Si–O bond scission in aqueous SiF3-OSiH3, a molecular model of SiO2, by H2O with the aid of NH3, 3 further explicit waters, etchant at 1 mol/L, associative path by LC-ωPBE-D3(BJ)/SMD//B3LYP-D4 (remark: this method missed its lab check) -> relative Gibbs energy of intermediate 4 (adduct, 25 °C, separated reactants taken as zero) 1.3 kJ/mol, relative Gibbs energy of the post-reaction complex (25 °C, separated reactants as zero) -34.5 kJ/mol
gas-phase dissociative electron attachment e⁻ + TiEtCl3 → TiCl3 + C2H5⁻ by ωB97M-V//ωB97X-D3(BJ) (remark: not checked against measurements) -> thermodynamic threshold energy at 0 K 2.23 eV
clean Cu(111) surface, reaction SiH4 → SiH3* + H*, 0.88 nm² cell, gas at 10 Pa by transition-state theory on optB88-vdW//r2SCAN+rVV10 (remark: r2SCAN+rVV10 missed its lab check on sticking probabilities; the saddle may be that of another motion) -> log10 of the surface reaction rate constant relative to the adsorbed state, k in s⁻¹, T = 250 °C 13.0, log10(k_rev/s⁻¹) at 250 °C 8.2, log10 γ (γ = reaction probability per collision) at 250 °C -2.0
monoclinic (P21/c) HfO2 where Y and Si occupy 12.5% and 6.25% of the cation sites and compensating vacancies occupy 3.12% of the O sites, stress-free, one quasi-random Hf26Y4Si2O62 cell by r2SCAN+rVV10 -> effective number of nearest neighbors of O 3.0, mean O bond length 2.071 angstrom
pair of neutral La and Ir atoms in vacuum, lowest electronic state found, the interaction energy over the bare nuclei's repulsion by scalar-relativistic r2SCAN (remark: not checked against measurements) -> screening function at an interatomic distance of 0.9 Å 0.00743, screening function at an interatomic distance of 1 Å 0.00504
pristine (-111) facet of monoclinic-phase HfO2, ordered monolayer of the thiol C12H23F3S (R-SH → RS* + H*, R = 12,12,12-trifluorododecyl, H* on a surface anion), 2.29 molecules per nm², 1 per cell by optB88-vdW on rev-vdW-DF2 geometries (remark: this kind of calculation missed its lab check; such changes were mostly too negative) -> ΔΦ (vacuum level shift, no band bending) -0.43 eV
amorphous multicomponent oxide with In, Ga and Zn cations in a mole ratio of 2:3:1, In atom (with a share of the trapped electrons; neighbours O at 2.12, 2.15, 2.23 and 2.42 Å; nearest metal In at 2.95 Å; 1.82 Å from the defect) at an O vacancy holding one H (charge -1; as H on metal; the missing O was bonded to 2 In, 1 Ga and 1 Zn; nearest metals In at 1.5 Å, In at 1.8 Å, In at 2.6 Å, In at 2.8 Å and Ga at 3.4 Å) by r2SCAN (remark: not checked against measurements; a learned potential made the glass; metals trap two of the electrons, and in HSE06 such forms are almost never as stable as charge +1; without the cell's charged background, about 0.2 eV higher per unit of positive charge; with the core hole its sign may differ) -> initial-state In 1s core-level shift (CLS) from the mean In binding energy in the defect-free film 0.72 eV, initial-state In 1s core-level shift (CLS) from the same atom's binding energy in the pristine structure 0.52 eV
wurtzite-phase Al0.67Sc0.33N (0001) layer between two grounded V-terminated VN (111) contacts, 8 cation planes thick, ordered alloy with zigzag chains of the rarer cation, rock-salt VN strained to fit the film, abrupt single-domain model, planes counted from the interface that the polarization points away from by r2SCAN+rVV10 (remark: not checked against measurements; an electrode reconstructed) -> average Bader charge of the cations in cation plane 1 2.16 e, average Bader charge of the cations in cation plane 2 2.23 e, average Bader charge of the cations in cation plane 3 2.23 e, average Bader charge of the cations in cation plane 4 2.23 e, average Bader charge of the cations in cation plane 5 2.23 e, average Bader charge of the cations in cation plane 6 2.23 e